formula	symmetry	method	atomic volume [Å³/atom]
Y2Cr2O7	I4_1/a	HSE06	11.1
ZrNbMoB7	R-3m	GGA-PBE	9.3